When a Zn atom (neighbours O at 1.84, 1.88 and 1.97 Å; nearest metal In at 3.20 Å; 3.71 Å from the defect) at interstitial H (charge +1; as a hydroxyl; nearest metals In at 2.4 Å, In at 2.5 Å, In at 2.6 Å, In at 2.8 Å and In at 3.3 Å) in amorphous In-Zn mixed oxide with a molar In-to-Zn ratio of 5:1 is calculated with HSE06 ΔSCF on r2SCAN geometries (remark: not checked against measurements; a learned potential made the glass; without the cell's charged background, about 0.2 eV higher per unit of positive charge), the Zn 2p core-level binding energy shift relative to the Zn average in the defect-free film is 0.34 eV.
We ran RPBE//rev-vdW-DF2 on the reaction W(CH3)Cl5* + H* → WCl5* + CH4* on W(110) (remark: the path may rise further; the barrier may be far too high, as the path may not begin at the reactant's lowest pose; only an estimate, as no saddle converged; the top lies below the separated reactants or products) and found that its activation barrier from reactants adsorbed at infinite separation is -0.07 eV.
When substitutional La on the Ca site in fluorite CaF2 (charge +1, atom: Ca with 8 F at 2.31 to 2.40 Å, 3.9 Å from the defect) is calculated with r2SCAN ΔSCF (remark: such values missed their lab check, which had only other elements), the binding-energy shift of the Ca 2p photoemission peak from its position in the defect-free material is 0.53 eV, the initial-state contribution to the Ca 2p core-level shift relative to the perfect crystal is 0.53 eV and the final-state contribution to the Ca 2p core-level shift relative to the perfect crystal is 0.00 eV.
When migration of the Ar interstitial in TiN [Fm-3m, no. 225] (at rest Ar takes a site of N and pushes that atom out) is calculated with r2SCAN+rVV10 on rescaled r2SCAN geometries (remark: not checked against measurements; the small cell strains the interstitial, raising its energy; the small cell strains the saddle, raising its energy), the 3D migration energy barrier Em without zero-point correction is 1.56 eV and the migration energy Em for three-dimensional diffusion including r2SCAN ZPE is 1.56 eV.
We ran r2SCAN+rVV10 on a substrate-free ultrathin HfO2 film (polar orthorhombic Pmn21 parent phase, (010) orientation, 6 cation layers) (indexed on a 3.4 × 5.1 × 3.8 Å cell, bare) (remark: not checked against measurements; the k-mesh can miss a band edge) and found that its IP (average of both sides) is 8.23 eV, its electron affinity χ (two-surface average) is 3.56 eV and its calculated bandgap (counting any surface states) is 4.7 eV.
We ran PBEsol on perovskite BaTiO3 with 1 Ga for Ti and 1 Nb for Ti in 8 formula units (lowest arrangement found, stress-free, space group Cm, pseudocubic axes a ≤ b ≤ c) (remark: not checked against measurements) and found that its a-axis length is 3.989 Å, its unit-cell dimension b is 3.989 Å, its unit-cell dimension c is 4.013 Å, its volume per formula unit is 63.84 Å3, its average M–X–M angle between connected octahedra is 174.7 ° and its maximum deviation of the cell angles from 90° is 0.1 °.
We ran RPBE-D3//r2SCAN+rVV10 on SiH2(NEt2)2 adsorbed on α-cristobalite SiO2(101) with 4.9 single silanols per nm² (coverage 0.61 per nm², intact) (remark: the same calculation in r2SCAN+rVV10 missed its lab check) and found that its adsorption energy, defined as E(adsorbate/surface) − E(surface) − E(free adsorbate) is -0.96 eV.
When hexagonal ZnO (P63mc) with Be substituting for 6.25% of the Zn atoms (2.6×10²¹ cm⁻³) (periodic array of neutral dopants, at the undoped r2SCAN lattice, no spin-orbit coupling) is calculated with TASK on r2SCAN geometries (remark: not checked against measurements), the folding-corrected conduction band slope dE/dk relative to the undoped band's, at the energy one electron per dopant would fill up to is 0.96, the unfolded conduction-band spectral weight at the Fermi level expected for one electron per dopant is 95 %, the Be character of the CB (at EF for 1 e⁻ per dopant) is 1.1 % and the projected weight of the undoped conduction band on the atom to be replaced, at the level one electron per dopant would reach is 2.7 %.